Task: estimate the PBEsol at r2SCAN's lattice result for the B(Si)–F(i) pair in α-quartz SiO2 (charge -1, C1 symmetry, local vibrational mode: the 2nd highest of 4) (remark: its lab check passed, but had no case like this).
Answer: ω_harm 1332 1/cm

Q: What does rev-vdW-DF2 give for the band of the Si-O stretch of OH bonded to Si (2 modes per cell) at the reacting site before the step O-H* + HfCl4 → O-HfCl3* + HCl on Si(100)-(2×1), with one OH and one H on each dimer, and every OH on the same side of the row (1.2 nm² cell)?
A: The harmonic freq. (intensity-weighted avg.) is 783 1/cm.

Q: What does r2SCAN meta-GGA give for interstitial H next to interstitial O in 4H-SiC (P63mc) (4H polytype, charge +1, Cs symmetry, local vibrational mode: the 5th highest of 7) (remark: may lie within the host's longitudinal optical band)?
A: The ω_harm is 966 1/cm.

Q: What does r2SCAN+rVV10 give for a gain peak (mostly the antisymmetric deformation of CH3 bonded to N) in the infrared difference spectrum (after less before, reacting groups only, field normal to the surface, 20 cm-1 line width) of the step N-H* + SiMe2(NMe2)2 → N-SiMe(NMe2)2* + CH4 on β-Si3N4(0001) with NH2 and NH coverages of 6.0 and 6.0 nm⁻² (cell area 1.5 nm²) (remark: such values missed their lab check in r2SCAN+rVV10; the product may have lower forms)?
A: The harmonic vibrational wavenumber ν̃ is 1507 1/cm.

Task: estimate the ωB97X-D3(BJ) result for gaseous HfFCl (name: chlorofluorohafnium).
Answer: harmonic vibrational wavenumber (mode 1 of 3, in increasing order) 65 1/cm, harmonic vibrational wavenumber (mode 2 of 3, in increasing order) 383 1/cm and harmonic vibrational wavenumber (mode 3 of 3, in increasing order) 646 1/cm

Q: What does ωB97X-D3(BJ) give for gaseous ReCl2 (name: rhenium dichloride)?
A: The harmonic vibrational wavenumber (mode 1 of 4, in increasing order) is 58 1/cm, the harmonic vibrational wavenumber (mode 2 of 4, in increasing order) is 60 1/cm, the harmonic vibrational wavenumber (mode 3 of 4, in increasing order) is 377 1/cm and the harmonic vibrational wavenumber (mode 4 of 4, in increasing order) is 394 1/cm.

Q: What does r2SCAN meta-GGA give for the point defect C(i) in zinc-blende Si0.5Ge0.5 (an ordered alloy, charge 0, C2v symmetry, local vibrational mode: the 2nd highest of 3, mainly a stretch of Ge-C)?
A: The ω_harm is 788 1/cm, the harmonic vibrational frequency (64-site supercell, single k-point) is 772 1/cm and the harmonic frequency with ¹³C substituted for ¹²C at the defect C atom is 761 1/cm.

Q: What does RPBE at r2SCAN's lattice give for the N(O)–V(O) pair in sapphire (Al2O3) (charge +1, C1 symmetry, local vibrational mode: the only one) (remark: its lab check passed, but had no case like this)?
A: The ω_harm is 930 1/cm.